Task: estimate the r²SCAN result for NbW4Mo5 (P4/mmm) (+2% axial strain in the [001] direction) (remark: doubtful).
Answer: energy relative to the unstrained cell 8.445 meV/atom

Task: estimate the HSE06 result for Ca3Fe2O4Cl2 (I4/mmm).
Answer: calculated band gap 0.00 eV

Q: What does MACE-MPA-0 (machine-learned potential) give for Fe6C3N2 (R-3m) (remark: doubtful: it relaxed to a cell whose proportions differ from the given one's by over 8%)?
A: The bulk modulus is 156 GPa.

Q: What does r²SCAN give for Cu4P3S4 (P-1) (-2.4% equibiaxial strain in (001))?
A: The calculated band gap is 1.30 eV.

Task: estimate the PBEsol result for Mg2ZrMnN4 (P2/m) (on the lattice of Mg2ZrTiN4).
Answer: largest spin moment on one atom 2.752 μB

Task: estimate the PBEsol+DMFT result for CdMnSSe (Pmm2) (in the CdZnSSe lattice).
Answer: largest lasting moment of a d shell in the paramagnet 4.749 μB and largest instantaneous moment of a d shell 4.775 μB

Q: What does PBEsol give for Ag2ZnSnOTe3 (Cm)?
A: The density is 6.388 g/cm³, the mean distance to the nearest neighbour is 2.327 Å, the lattice constant a is 8.113 Å, the lattice constant b is 8.393 Å, the lattice constant c is 7.299 Å and the β of the conventional cell is 123.3 °.

Task: estimate the mBEEF result for TeO2Br2 (P4/mmm).
Answer: volume 24.5 Å³/atom

Task: estimate the HSEsol result for FeZn13 (C2/m).
Answer: calculated band gap 0.00 eV

Task: estimate the HSE06 result for ordered Ti4Sn0.5Ge0.5N2O (Imm2) (-1.2% equibiaxial strain in (001)).
Answer: calculated band gap 0.00 eV

Q: What does PBEsol give for ordered CaZnGe0.5Sn0.5 (P-6m2)?
A: The formation energy is -0.51 eV/atom.

Task: estimate the MACE-MPA-0 (machine-learned potential) result for Ir4Co (R-3m).
Answer: shear modulus (Hill average) 191.6 GPa, Young's modulus (Hill average) 488.1 GPa, elastic constant C11 679.3 GPa, elastic constant C12 254.5 GPa, elastic constant C13 198.2 GPa and elastic constant C33 594.1 GPa

Q: What does TASK give for double perovskite K2LiAlH6?
A: The onset of strong absorption (10 per μm) is 7.211 eV, the reflectance at 589 nm is 6.021 %, the refractive index at 589 nm is 1.650, the extinction coefficient at 589 nm is 0.000, the refractive index at 193 nm is 2.092 and the extinction coefficient at 193 nm is 0.007.

Task: estimate the PBEsol result for AlTi2NbN4 (R3m).
Answer: volume 9.4 Å³/atom

Task: estimate the GAM result for ordered Mg0.5Cd0.5TlF3 (P4/mmm) (at p = 3 GPa).
Answer: electron effective mass 0.50 m_e

Q: What does r²SCAN give for ZrCo6Ge4Si2 (P-6m2)?
A: The formation energy is -0.31 eV/atom.

Task: estimate the HSE06 result for KFeO6Br (P312) (at p = 5 GPa) (remark: doubtful: two programs disagree under PBEsol).
Answer: mean distance from the Br site to its 6 nearest neighbours 1.766 Å

Q: What does PBEsol give for Fe3CoPtNi7 (Pmmm) (-0.5% biaxial strain in the (001) plane)?
A: The magnetic moment is 1.26 μB/atom.

Task: estimate the r2SCAN+D3(BJ) result for CCl3F3Ge (C2/m) (in the CCl3F3Si lattice) (remark: doubtful).
Answer: hole mass (harmonic mean over directions) 3.447 m_e

Task: estimate the PBEsol result for Mn2Co3Ga (Cmmm).
Answer: density of states within about 0.2 eV of the Fermi level 0.489 states/eV per atom, spin polarisation near the Fermi level 77.69 % and largest spin moment on one atom 2.674 μB

Q: What does PBEsol give for HfZr4Hg (P4/mmm)?
A: The bulk modulus is 104 GPa.

Q: What does evGW0@PBEsol give for Sr2SnTe3 (P-3m1) (on the lattice of Ca2SnTe3)?
A: The calculated smallest direct gap is 1.936 eV.

Q: What does SevenNet-0 (machine-learned potential) give for Ta4IrMg3 (Pmmm) (remark: without LO-TO splitting)?
A: The highest zone-center phonon is 272 cm-1.

Q: What does r²SCAN give for BaAg2TlSe4 (I-42m)?
A: The calculated band gap is 0.00 eV.

Task: estimate the HISS result for Sr2AsBr (R-3m).
Answer: lowest optical phonon at the zone centre (negative if imaginary) 61.06 cm⁻¹

Task: estimate the r2SCAN+rVV10 result for PtTe2O6F2 (P-3).
Answer: lattice constant a 5.679 Å, lattice constant c 5.584 Å, density 6.222 g/cm³ and mean distance to the nearest neighbour 1.935 Å

Q: What does r²SCAN give for EuPtAl2 (R-3m)?
A: The magnetic moment is 1.90 μB/atom.

Q: What does HSE06+D3 give for SbSe2 (C2)?
A: The density is 5.620 g/cm³, the mean distance to the nearest neighbour is 2.503 Å, the lattice constant a is 16.20 Å, the lattice constant b is 4.048 Å, the lattice constant c is 12.34 Å and the β of the conventional cell is 125.2 °.

Task: estimate the PET-OMat-S (machine-learned potential) result for Cu6CoNi (P-6m2).
Answer: lowest optical phonon at the zone centre (negative if imaginary) 41.09 cm⁻¹

Q: What does HSE06 give for Ti2Pd2GaSb (Ama2)?
A: The energy relative to the I-42d order is -2.177 meV/atom.

Task: estimate the PET-OMat-S (machine-learned potential) result for Co3Ga2Al2 (R-3m).
Answer: lowest optical phonon at the zone centre (negative if imaginary) 116.5 cm⁻¹

Task: estimate the PBEsol result for CuAgMgSiSe2Te2 (C2).
Answer: volume 25.7 Å³/atom